{"formula": "Cu native-oxide surrogate, Cu₂O(100) with 5.6 bridging OH per square nanometer", "case": "tetrakis(dimethylamido)hafnium adsorbed on a full inhibitor layer of bis(dimethylamino)dimethylsilane (bound by SiMe2(NMe2)2 + H* → SiC4H12N* + C2H7N; 1.4 per nm²), less one molecule per cell,, cell footprint 1.43 nm²", "xc": "transition-state theory on optB88-vdW//r²SCAN+rVV10", "remark": "not checked against measurements; with estimated vibrations", "Arrhenius E_des for intact molecular desorption at 250 °C [eV]": 1.49, "log10 of the molecular desorption rate constant in s⁻¹ at 150 °C": 4.5, "log10 of the molecular desorption rate constant in s⁻¹ at 250 °C": 7.9, "log10 of the molecular desorption rate constant in s⁻¹ at 350 °C": 10.2}
{"formula": "H-terminated GaN(0001)", "case": "reaction Ga(CH3)3(g) + H* → Ga(CH3)2* + CH4(g) (exchange with a surface group; the molecule's C atom bonds to the surface group's H atom, and the rest of the molecule stays on the surface) at a surface Ga atom, H-covered to 0.75 monolayer, 1.05 nm² periodic surface cell", "xc": "RPBE//r²SCAN+rVV10", "remark": "not checked against measurements; other bonds change too; the product isn't quite the equation's", "E(separated products) − E(separated reactants) [eV]": 0.79, "reaction energy ΔE, separated reactants → adsorbed products (before desorption) [eV]": 0.88, "desorption energy E_des (gaseous product) [eV]": -0.09}
{"formula": "β-Si3N4", "sg": "P63/m", "case": "Sb on N's site, charge 0, on the N site with 3 Si at 1.73 to 1.74 Å, atom: Sb with 4 Si at 2.34 to 2.91 Å and 4 N at 2.83 to 2.88 Å, part of the defect", "xc": "r2SCAN meta-GGA", "remark": "leaves out electrons in basins with no nucleus", "ground-state q_Bader(Sb) [e]": -0.43}
{"formula": "substitutional Sb on one Al site 5.8 Å below the Al-terminated RuAl(100) surface", "xc": "BEEF-vdW on rescaled rev-vdW-DF2 geometries", "remark": "the same calculation in rev-vdW-DF2 missed its lab check on pure metals", "substitution energy of Sb for Al (Sb referenced to gas-phase SbH₃ minus 3/2 H₂, Al to solid Al) [eV]": -0.27}
{"formula": "gaseous RuH2F⁺", "case": "quintet, rearranged, cation of: fluorodihydridoruthenium", "xc": "B2GP-PLYP-D3(BJ)//ωB97X-D3(BJ)", "E(triplet) − E(quintet) [eV]": 0.37}
{"formula": "bare ruthenium(0001)", "case": "dichlorobis(cyclopentadienyl)hafnium adsorbed, cell footprint 1.01 nm²", "xc": "rev-vdW-DF2//r²SCAN+rVV10", "remark": "this method missed its lab check on desorption", "molecular E_ads, negative for exothermic adsorption [eV]": -1.67}
{"formula": "gaseous MoCpMe(CO)⁺", "case": "doublet, cation of: carbonyl(cyclopentadienyl)(methyl)molybdenum", "xc": "PBE0-D3(BJ)//ωB97X-D3(BJ)", "electronic energy of the quartet relative to the doublet [eV]": 0.47}
{"formula": "SiHCl3 adsorbed on Si(100)-(2×1), with one H on each dimer atom", "case": "coverage 0.85 per nm², intact", "xc": "rev-vdW-DF2//r²SCAN+rVV10", "remark": "not checked against measurements", "adsorbate binding energy Eb (more negative = stronger binding) [eV]": -0.30}
{"formula": "the reaction cyclo[CCHCH2CHCHCHCHCH]* → CHCHCHCHCHCH2CHC* on Al-terminated θ-CuAl2(001)", "xc": "optB88-vdW//rev-vdW-DF2", "remark": "the same calculation in rev-vdW-DF2 missed its lab check", "activation energy from the adsorbed reactant [eV]": 1.15}
{"formula": "gas-phase dissociative ionization e⁻ + As(NMe2)2 → As(NMe2) + NMe2⁺ + 2 e⁻", "xc": "B2GP-PLYP-D3(BJ)//ωB97X-D3(BJ)", "remark": "not checked against measurements; a ground state's spin is unsure; the ion is taken intact, though it has a lower isomer", "Eth (thermochemical, 0 K) [eV]": 11.15}
{"formula": "adsorbate-free monoclinic HfO₂(1̄11) surface", "case": "ordered monolayer of the thiol C10H5F17S (R-SH → RS* + H*, R = 1H,1H,2H,2H-perfluorodecyl, H* on a surface anion)", "xc": "r²SCAN+rVV10 on rev-vdW-DF2 geometries", "remark": "this kind of calculation missed its lab check; at one density or more, protons moved, so the layer isn't quite the equation's product", "preferred areal density based on per-molecule energy (2.29 versus 3.44) [molecules/nm²]": 2.29}
{"formula": "amorphous Ga₂O₃", "case": "O atom (bonded to 3 Ga; 3.19 Å from the defect) at an O vacancy (charge +2; the missing O was bonded to 3 Ga; nearest metals Ga at 1.7 Å, Ga at 2.0 Å, Ga at 2.0 Å, Ga at 3.0 Å and Ga at 3.5 Å)", "xc": "LAK on r²SCAN geometries", "remark": "such values missed their lab check; a learned potential made the glass; includes a lasting rearrangement of the glass", "nuclear quadrupole coupling constant C_Q of ¹⁷O [MHz]": 5.22}
{"formula": "ZrCl₄ on clean Pt(111)", "case": "molecular adsorbate, areal density 0.94 nm⁻²", "xc": "r²SCAN+rVV10", "Bader charge on the adsorbate (net, positive for electron loss) [e]": 0.12, "Φ(with adsorbate) − Φ(without adsorbate) [eV]": 0.03}
{"formula": "C in place of one Co atom 1.9 Å below the ferromagnetic Co(0001) surface", "case": "C relaxes off the site", "xc": "rev-vdW-DF2", "vertical position of C above the clean surface's outermost atoms [Å]": -2.81, "off-site relaxation distance of carbon [Å]": 1.53, "nearest C–Co separation [Å]": 1.82, "Bader charge on C [e]": -0.71, "change in the slab's magnetic moment [μB]": -3.4, "maximum displacement of the host atoms [Å]": 0.09}
{"formula": "the reaction Si2H6* + I* → SiH3SiH2* + HI* on Si-terminated TiSi(210) (axes b < c < a)", "xc": "rev-vdW-DF2", "remark": "not checked against measurements; an adsorbate has partly split", "ΔE of reaction with adsorbates at infinite separation [eV]": 0.86}
{"formula": "gas-phase dissociative ionization e⁻ + Me2C=CH2 → CH3CCH2 + CH3⁺ + 2 e⁻", "case": "parent molecule: isobutene", "xc": "PBE0-D3(BJ)//ωB97X-D3(BJ)", "Eth (thermochemical, 0 K) [eV]": 14.09}
{"formula": "the reaction CH3CH(CH3)NCHCHNH* → CH3CH(CH3)NCHCHN* + H* on Ni/Si-terminated NiSi(111)", "xc": "optB88-vdW//rev-vdW-DF2", "remark": "the same calculation in rev-vdW-DF2 missed its lab check", "saddle-point energy with respect to the gaseous reactant [eV]": -2.33}
{"formula": "Ge(100)-(2×1):H with one H bonded to each Ge of every dimer", "case": "band of the antisymmetric deformation of CH3 bonded to N (the lower in wavenumber of 2 such; 3 modes per cell) at the reacting site after the step Ge-H* + Hf(NEtMe)4 → Ge-Hf(NEtMe)3* + HNEtMe, cell covering 1.3 square nanometres", "xc": "r²SCAN+rVV10", "remark": "not checked against measurements; this method's intensities are noisy on Si and Ge, and weak ones by twofold or more; the product may have lower forms", "absolute IR intensity A per cell (E-field perpendicular to the surface) [km/mol]": 5.1}
{"formula": "N on Zr's site in free-standing monolayer ZrNCl (β)", "xc": "HSE06 hybrid DFT", "remark": "such values missed their lab check", "trap level Et − Ev (2-/1-) [eV]": 3.03, "trap depth Ec − Et (2-/1-) [eV]": -0.14, "charge-state transition energy E(-1/-2) on the absolute vacuum scale [eV]": -4.40, "trap level Et − Ev (1-/1+) [eV]": 1.62, "trap depth Ec − Et (1-/1+) [eV]": 1.27, "charge-state transition energy E(+1/-1) on the absolute vacuum scale [eV]": -5.81}
{"formula": "KTaO₃ perovskite", "case": "Amm2 phase, (001) film biaxially strained by +2%, pseudocubic setting with a ≤ b", "xc": "PBEsol on r²SCAN+rVV10 geometries", "remark": "this method missed its lab check", "a-axis high-frequency permittivity ε∞": 5.01, "ε∞ (E ∥ b)": 5.01, "cc component of the high-frequency dielectric tensor ε∞": 5.27}
{"formula": "dissociation of adsorbed Al(CH₃)Br into adsorbed AlBr and CH₃ on the Al-terminated Al₃Ta(110) surface", "xc": "rev-vdW-DF2", "remark": "this method puts whole depositions too far uphill; the surface itself rearranges", "ΔE of reaction with adsorbates at infinite separation [eV]": 0.65}
{"formula": "a-InGaZnO₄ (cooling rate 3 K/ps)", "case": "O atom (neighbours Ga at 1.95 Å (which has 5 O), Zn at 2.00 Å (5 O), In at 2.15 Å (5 O), In at 2.37 Å (6 O)), undefected host, quenched structure no. 1, broadening width 1 eV, energies corrected to reproduce the experimental peak in ZnO", "xc": "r²SCAN with half a core hole", "remark": "not checked against measurements; a learned potential made the glass", "absolute height of the 1st of 2 peaks in the oxygen K-edge absorption spectrum [Mb]": 1.06, "O K-edge absorption cross section at the 2nd of 2 peaks [Mb]": 1.01}
{"formula": "brookite TiO₂ with 2 substitutional Gd_Ti and 1 V_O in 16 formula units", "case": "lowest-energy config. found, stress σ = 0", "xc": "DFT-LDA", "remark": "the same calculation in r2SCAN+rVV10 missed its lab check; the rutile cell is partly reconstructed; the rutile cell can't hold a distortion that may lower it; the brookite cell is partly reconstructed; these methods wrongly put other TiO2 phases below rutile; the brookite cell's phonons weren't tested", "ΔE vs. rutile [meV per formula unit]": -41.0}
{"formula": "amorphous Al2O3 with 7.2 OH per nm²", "case": "isopropoxodimethylaluminium adsorbed on a full inhibitor layer of aniline (bound by aniline + OH* → C6H6N* + H2O; 4.5 per nm²), 1.11 nm² cell", "xc": "transition-state theory on HSE06-D3(BJ)//r²SCAN+rVV10", "remark": "not checked against measurements; one patch of a glass that a learned potential made; the slab has a lower form; with estimated vibrations", "log10 of the molecular desorption rate constant in s⁻¹ at 150 °C": 12.2}
{"formula": "gas-phase negative ion formation via e⁻ + MoO₂Cl → MoOCl + O⁻", "xc": "B2GP-PLYP-D3(BJ)//ωB97X-D3(BJ)", "remark": "not checked against measurements", "Eth (thermochemical, 0 K) [eV]": 5.11}
{"formula": "SiHCl2 adsorbed on Si-terminated hexagonal MoSi2(10-11)", "xc": "rev-vdW-DF2", "remark": "some starts fell apart, so it may be short-lived", "Bader charge on the adsorbate (net) [e]": -0.33, "adsorption-induced work function change at a coverage of one adsorbate per 1.07 nm² [eV]": 0.49, "highest unscaled harmonic adsorbate frequency ω_max [1/cm]": 1973}
{"formula": "RuCpEt(CO)2 adsorbed on Mo(110), with half a layer of O in threefold hollows (2×1)", "case": "molecular adsorbate, areal density 0.89 nm⁻²", "xc": "r²SCAN+rVV10", "d_min(C_ads-Mo_surf) [Å]": 2.26, "d_min(O_ads-Mo_surf) [Å]": 2.18, "largest change in C-O bond length on adsorption [Å]": 0.134, "largest change in Ru-C bond length on adsorption [Å]": 0.058}
{"formula": "cleavage of the GaHCl–H bond in gas-phase GaH₂Cl", "xc": "ωB97M-V//ωB97X-D3(BJ)", "remark": "not checked against measurements", "bond dissociation energy at 0 K [eV]": 3.31}
{"formula": "SiHCl3 adsorbed on α-cristobalite SiO2(101) with 2.4 OSiMe3 and 2.4 OH per nm²", "case": "coverage 0.61 per nm², intact", "xc": "ωB97M-V//r²SCAN+rVV10", "remark": "not checked against measurements; one of several forms of this termination", "adsorbate binding energy Eb (more negative = stronger binding) [eV]": -0.44}
{"formula": "loss of one Cl atom from adsorbed SiCl₄ to the Rh(211) surface, leaving SiCl₃* and Cl*", "xc": "RPBE//rev-vdW-DF2", "remark": "not checked against measurements", "ΔE of reaction with adsorbates at infinite separation [eV]": -1.56}
{"formula": "the first transition state in the aqueous cleavage of the Si-O bond of Si(OSiH3)2(CH3)-OSiH3 (a cluster model of a low-k organosilicate) by water (helped by ethylenediamine)", "case": "3 further explicit waters, etchant at 1 mol/L, associative path; at this point: Si-O forms and H transfer", "xc": "B3LYP-D4/C-PCM", "Si–O_LG distance (LG: leaving group) [Å]": 1.695, "modulus of the imaginary frequency ωi [1/cm]": 625, "r(Si–O, forming) [Å]": 1.908, "angle of the bond being formed to the leaving-group bond [degrees]": 86}
{"formula": "polar orthorhombic (Pca21) ZrO2 with Cr on 6.25% of the cation sites and compensating vacancies on 1.56% of the O sites", "case": "stress-free, one quasi-random Zr30Cr2O63 cell, uniform polarization reversal through the tetragonal structure", "xc": "HSE06 on r²SCAN+rVV10 geometries", "remark": "not checked against measurements", "polarisation switching barrier [meV per formula unit]": 63.5}